HISS+SOC run on Al₂AuTi (No. 123) finished: electronic density of states near the Fermi level (within about 0.2 eV) = 0.327 states/eV per atom, mean Fermi velocity ⟨v_F⟩ = 6.712 10⁵ m/s
OFR2 run on C₃NV₆ (No. 146), cell parameters taken from Ta₆C₃N finished: electronic density of states near the Fermi level (within about 0.2 eV) = 0.866 states/eV per atom
HSE06 hybrid DFT run on IrPt₂ (No. 139) finished: electronic density of states near the Fermi level (within about 0.2 eV) = 1.296 states/eV per atom, mean Fermi velocity ⟨v_F⟩ = 4.497 10⁵ m/s
DFT (PBEsol) run on InY₂Zn (No. 123), uniaxial ε_[001] = +2.4%, ε_⊥ = 0 finished: electronic density of states near the Fermi level (within about 0.2 eV) = 0.754 states/eV per atom, mean Fermi velocity ⟨v_F⟩ = 3.149 10⁵ m/s, E(ε) − E(0) = 3.708 meV/atom, axial stress under uniaxial loading (tensile positive) = 2.028 GPa
mBEEF run on Al (No. 223) finished: electronic density of states near the Fermi level (within about 0.2 eV) = 0.379 states/eV per atom
r2SCAN meta-GGA run on AgSnZr₂ (No. 139) finished: electronic density of states near the Fermi level (within about 0.2 eV) = 0.762 states/eV per atom, mean Fermi velocity ⟨v_F⟩ = 3.719 10⁵ m/s, intraband plasma frequency ω_p (isotropic average) = 3.882 eV, free-carrier plasma energy in the ab plane = 4.439 eV, free-carrier plasma energy in the c direction = 2.410 eV, directionally averaged resistivity–mean free path product = 13.42 10⁻¹⁶ Ω m²
DFT (PBEsol) run on Cu₄KP₃ (No. 166) finished: electronic density of states near the Fermi level (within about 0.2 eV) = 0.447 states/eV per atom, G_H = 29.55 GPa, Young's modulus (Voigt–Reuss–Hill average) = 77.73 GPa, stiffness matrix element C11 = 120.8 GPa, stiffness matrix element C12 = 65.23 GPa, stiffness matrix element C13 = 37.35 GPa
DFT (PBEsol) run on SiTa (No. 109) finished: electronic density of states near the Fermi level (within about 0.2 eV) = 0.822 states/eV per atom, mean Fermi velocity ⟨v_F⟩ = 2.440 10⁵ m/s
r2SCAN meta-GGA run on Cu₄ScY₃ (No. 123), cell parameters taken from Y₃ScIr₄ finished: electronic density of states near the Fermi level (within about 0.2 eV) = 0.573 states/eV per atom
r2SCAN meta-GGA run on Ba2NiSi3 (Pmm2) finished: electronic density of states near the Fermi level (within about 0.2 eV) = 0.547 states/eV per atom, intraband plasma frequency ω_p (isotropic average) = 3.060 eV, directionally averaged resistivity–mean free path product = 22.52 10⁻¹⁶ Ω m²
vdW-DF-cx run on MoTi₂ (No. 12) finished: electronic density of states near the Fermi level (within about 0.2 eV) = 1.427 states/eV per atom, mean Fermi velocity ⟨v_F⟩ = 2.713 10⁵ m/s
r2SCAN meta-GGA run on Au₂GaLaZn (No. 119), cell parameters taken from SrAu₂ZnGa finished: electronic density of states near the Fermi level (within about 0.2 eV) = 0.621 states/eV per atom, intraband plasma frequency ω_p (isotropic average) = 5.162 eV, free-carrier plasma energy in the ab plane = 5.620 eV, free-carrier plasma energy in the c direction = 4.096 eV, directionally averaged resistivity–mean free path product = 11.40 10⁻¹⁶ Ω m², basal-plane ρλ = 9.396 10⁻¹⁶ Ω m²
SOGGA run on ClCsO₂Rb (No. 8) finished: electronic density of states near the Fermi level (within about 0.2 eV) = 1.820 states/eV per atom
DFT-LDA run on As₂B₅N₃ (No. 44) finished: electronic density of states near the Fermi level (within about 0.2 eV) = 0.029 states/eV per atom
PBEsol+SOC run on Pd₂SnY (No. 225), pressure: 2.5 GPa finished: electronic density of states near the Fermi level (within about 0.2 eV) = 0.516 states/eV per atom, mean Fermi velocity ⟨v_F⟩ = 5.062 10⁵ m/s
HSE12 run on TbFe2B2 (I4/mmm) finished: electronic density of states near the Fermi level (within about 0.2 eV) = 0.551 states/eV per atom, spin polarization near the Fermi level = -59.29 %, largest local magnetic moment (spin contribution) = 6.021 μ_B